Simulation summary

Pt10TaHf (C2/m) (under biaxial strain of -3% in the (001) plane, other dimensions fixed) was studied in CHGNet 0.3.0 (machine-learned potential) (remark: without LO-TO splitting), where its highest-frequency Γ mode without LO–TO splitting equals 175 1/cm.
Within rVV10, SbS2 (C2) (in the AsS2 lattice) is found to have an average nearest-neighbor distance of 2.374 Å and an average of the 3 shortest interatomic distances from the Sb site of 2.652 Å.
Within B1WC, AgSr2Sb (R-3m) is found to have a theoretical direct band gap of 0.570 eV.
Within DFT (PBEsol), VMoSiGe3 (Cm) is found to have an average volume per atom of 14.1 Å³ per atom.